PBEsol predicts that GaAlNP (Pmm2, No. 25) has a longest Ga bond length in the first coordination shell of 2.270 Å.
PBE gives Ti2GaAl (Pmmm, No. 47) (-2% (001) biaxial strain) (remark: doubtful) a longest Ga bond length in the first coordination shell of 2.866 Å.
r²SCAN+D3(BJ) gives In7GaTe4Se4 (Pm) (+2% uniaxial strain along [100]) a longest Ga bond length in the first coordination shell of 2.637 Å and an average transverse strain of -0.593 %.
PBE predicts that Sc2InGaN4 (Pmm2, No. 25) has a longest Ga bond length in the first coordination shell of 2.277 Å.
PBE predicts that Ag2Co2AlGaO6 (Pmm2, No. 25) (+1.2% (001) biaxial strain) (remark: not the ground state) has a longest Ga bond length in the first coordination shell of 1.996 Å and an ε⊥ (normal to the (001) plane) of -1.142 %.
PBEsol predicts that Y4Sc2InGaN8 (Cm, No. 8) (-3.6% (001) biaxial strain) has a longest Ga bond length in the first coordination shell of 2.200 Å and an ε⊥ (normal to the (001) plane) of 2.251 %.
PBE predicts that Ga2SiO5 (Pnma) (-2% biaxial strain in the (010) plane) has a longest Ga bond length in the first coordination shell of 2.031 Å and an ε⊥ (normal to the (010) plane) of 1.270 %.
r²SCAN gives Au2InGaO4 (C2/m, No. 12) ([001] axis strained uniaxially by -2%) a longest Ga bond length in the first coordination shell of 2.044 Å and an average transverse strain of 0.552 %.
PBEsol predicts that Al3GaO6 (Cm, No. 8) (-1.5% (010) biaxial strain) has a longest Ga bond length in the first coordination shell of 2.051 Å and an ε⊥ (normal to the (010) plane) of 0.841 %.
PBEsol predicts that Ga3AlO6 (Cm, No. 8) ([100] axis strained uniaxially by +1.2%) has a longest Ga bond length in the first coordination shell of 2.067 Å and an average transverse strain of -0.363 %.
PBE gives In2GaAlN4 (Cm) (-2% uniaxial strain along [100]) a longest Ga bond length in the first coordination shell of 2.024 Å and an average transverse strain of 0.542 %.
PBEsol predicts that Ga3AlN4 (Pm, No. 6) (-2% (001) biaxial strain) has a longest Ga bond length in the first coordination shell of 1.948 Å and an ε⊥ (normal to the (001) plane) of 1.335 %.
PBEsol predicts that CrGaF5 (Immm, No. 71) (+1.5% (010) biaxial strain) has a longest Ga bond length in the first coordination shell of 1.922 Å and an ε⊥ (normal to the (010) plane) of -0.805 %.
PBE predicts that InGaAsSb (Pmm2, No. 25) has a longest Ga bond length in the first coordination shell of 2.675 Å.
PBE gives Ga3AsSb2 (Imm2) (+0.5% uniaxial strain along [010]) a longest Ga bond length in the first coordination shell of 2.696 Å and an average transverse strain of -0.110 %.
PBE gives GaSn (Imm2, No. 44) (+2% (001) biaxial strain) a longest Ga bond length in the first coordination shell of 3.323 Å and an ε⊥ (normal to the (001) plane) of -1.964 %.